Computed values

With transition-state theory on optB88-vdW//r²SCAN+rVV10 (no better than guessing on published processes), we obtain for the initial uptake of (1-ethyl-1,4-cyclohexadiene)(ethylbenzene)ruthenium after the inhibitor butanal (100 Pa; a full layer wherever it stays) on clean Ru(0001) compared with amorphous SiO2 with an OH density of 4.1 nm⁻² (precursor at 10 Pa) (remark: r2SCAN+rVV10 missed its lab check on sticking probabilities; first steps on ideal surfaces, not a film's selectivity; one patch of a glass that a learned potential made; the limits are for a further step that takes 1 s or no time; the reference surface relaxed to a lower form; the slab has a lower form; this approach missed its lab check on selectivity; uptake on Ru(0001) is rough; uptake on SiO2 is rough) a lower limit of log10 of the uptake rate on Ru(0001) over that on SiO2 (250 °C) of -15.3, a lower limit of log10 of the uptake rate on Ru(0001) over that on SiO2 (350 °C) of -13.5, a upper limit of log10 of the uptake rate on Ru(0001) over that on SiO2 (250 °C) of -10.8 and a upper limit of log10 of the uptake rate on Ru(0001) over that on SiO2 (350 °C) of -7.7.